Calculated properties

r2SCAN+rVV10 run on B1 Mg2 Pd2 Pt4 (101) surface (I4/mmm), 9.3 Å thick film (remark: doubtful) finished: D(E) averaged from about 0.2 eV below to about 0.2 eV above EF = 0.522 states/eV per atom
PBEsol run on Hf3CoGa3 (C2/m), (001) surface, 12.4 Å film finished: D(E) averaged from about 0.2 eV below to about 0.2 eV above EF = 0.828 states/eV per atom
rev-vdW-DF2 run on In1 Ni2 Sn2 (100) surface (Pmmn), 8.8 Å thick film finished: D(E) averaged from about 0.2 eV below to about 0.2 eV above EF = 0.458 states/eV per atom
PBEsol run on GePbC (P-3m1) finished: D(E) averaged from about 0.2 eV below to about 0.2 eV above EF = 0.165 states/eV per atom
PBEsol run on Al3 Cu1 Fe2, (110) film, approx. thickness 8 Å, Au instead of the outermost Cu finished: D(E) averaged from about 0.2 eV below to about 0.2 eV above EF = 0.734 states/eV per atom, spin polarisation near the Fermi level = -33.06 %, highest spin magnetic moment among all atomic sites = 1.813 Bohr magnetons
r²SCAN run on Ge1 Te4 Y5, (001) film, approx. thickness 9 Å, Sc instead of the outermost Y finished: D(E) averaged from about 0.2 eV below to about 0.2 eV above EF = 0.527 states/eV per atom
r²SCAN run on MoRu4Al3 (I4/mmm), (100) surface, 6.4 Å film finished: D(E) averaged from about 0.2 eV below to about 0.2 eV above EF = 0.827 states/eV per atom
PBEsol run on Pd2 Pt2 Sn1, (100) film, approximately 9 Å in thickness, {100}-oriented in the parent tetragonal frame, cobalt in place of the outermost palladium finished: D(E) averaged from about 0.2 eV below to about 0.2 eV above EF = 1.034 states/eV per atom, spin polarisation near the Fermi level = -52.55 %, highest spin magnetic moment among all atomic sites = 1.967 Bohr magnetons
r2SCAN+D3(BJ)+SOC run on N4 Ta2 Ti1 W1 (P3m1) finished: D(E) averaged from about 0.2 eV below to about 0.2 eV above EF = 0.246 states/eV per atom
r2SCAN+rVV10 run on Mo2 Nb2 Zr1 (Cmcm) finished: D(E) averaged from about 0.2 eV below to about 0.2 eV above EF = 1.090 states/eV per atom
r²SCAN run on orthorhombic Ti3Sn (110) surface, 10.0 Å thick film finished: D(E) averaged from about 0.2 eV below to about 0.2 eV above EF = 1.115 states/eV per atom
PBEsol run on Cu4 Sc1 Y5 (110) surface (P4/mmm), 7.3 Å thick film finished: D(E) averaged from about 0.2 eV below to about 0.2 eV above EF = 1.157 states/eV per atom
PBEsol run on Co1 P1 Rh1 (100) surface (P4/nmm), 8.8 Å thick film finished: D(E) averaged from about 0.2 eV below to about 0.2 eV above EF = 1.008 states/eV per atom
HSE06 run on YFeB (P4/nmm), (100) surface, 7.0 Å film finished: D(E) averaged from about 0.2 eV below to about 0.2 eV above EF = 0.341 states/eV per atom, spin polarisation near the Fermi level = 22.98 %, highest spin magnetic moment among all atomic sites = 2.575 Bohr magnetons
PBEsol run on Mg1 Sc1 Zr2, (110) film, approx. thickness 9 Å, Zn instead of the outermost Mg finished: D(E) averaged from about 0.2 eV below to about 0.2 eV above EF = 1.368 states/eV per atom
LDA run on ordered Zr0.25Ti0.75Se2 (R-3m), sheet, 1-layer-thick film finished: D(E) averaged from about 0.2 eV below to about 0.2 eV above EF = 0.174 states/eV per atom
HISS run on Ag1 Bi1 Ni3 Sn2 (010) surface (Cm), 8.3 Å thick film finished: D(E) averaged from about 0.2 eV below to about 0.2 eV above EF = 0.417 states/eV per atom
r²SCAN run on Hf1 Si1 Ti1 (P4/nmm) finished: D(E) averaged from about 0.2 eV below to about 0.2 eV above EF = 0.778 states/eV per atom
r2SCAN+rVV10 run on Co1 Ti1 (001) surface (Cmcm), 6.0 Å thick film finished: D(E) averaged from about 0.2 eV below to about 0.2 eV above EF = 0.870 states/eV per atom
PBEsol run on Au2 In1 Zr3 (P4/mmm) finished: D(E) averaged from about 0.2 eV below to about 0.2 eV above EF = 0.861 states/eV per atom, arithmetic mean of the Voigt and Reuss shear moduli = 43.47 GPa, Young's modulus (Voigt–Reuss–Hill average) = 116.9 GPa, single-crystal elastic constant C11 = 144.0 GPa, single-crystal elastic constant C12 = 101.3 GPa, single-crystal elastic constant C13 = 119.4 GPa
vdW-DF3-opt2 run on As2 Sb1 Se6 (110) surface (C2/c), 15.8 Å thick film (remark: doubtful) finished: D(E) averaged from about 0.2 eV below to about 0.2 eV above EF = 0.241 states/eV per atom
LDA run on Ru4 Ti5 Zn1 (101) surface (P4/mmm), 9.0 Å thick film finished: D(E) averaged from about 0.2 eV below to about 0.2 eV above EF = 0.637 states/eV per atom
rev-vdW-DF2 run on Ca2 Ge1 Pd2 (C2/c) finished: D(E) averaged from about 0.2 eV below to about 0.2 eV above EF = 0.532 states/eV per atom
optB86b-vdW run on Co3 Si1 (100) surface (I4/mmm), 7.1 Å thick film finished: D(E) averaged from about 0.2 eV below to about 0.2 eV above EF = 1.408 states/eV per atom, spin polarisation near the Fermi level = -58.48 %, highest spin magnetic moment among all atomic sites = 1.703 Bohr magnetons